Simulation summary

hybrid DFT (HSE06) gives Cs2PdBr4 (P42/mnm) a theoretical band gap of 2.68 eV.